Calculated properties

Q: What does LDA give for AgKH2 [R3m]?
A: The harmonic mean of the directional hole effective masses is 0.695 m₀.

Task: estimate the PBEsol result for Cl₆Li₂RbY [R-3].
Answer: formation enthalpy -2.13 eV/atom

Task: estimate the r2SCAN result for K₅P₂Rb [P3m1].
Answer: a-axis length 5.700 Å, cell parameter along the c axis 10.19 Å, calculated density 1.985 g/cm³ and nearest-neighbor distance averaged over all atoms 3.331 Å

Q: What does r2SCAN give for GaN₄Sc₃ [Cmmm] (remark: without LO-TO splitting)?
A: The maximum zone-center phonon frequency (no LO-TO splitting) is 680 cm-1.